Calculated properties

monolayer GeS on W(100) by r2SCAN+rVV10 (remark: the sheet didn't stay whole) -> unrelaxed work of separation 5.217 J/m², spacing 1.631 Å, work function of the contact 4.225 eV, change of vacuum level on adding the sheet 0.135 eV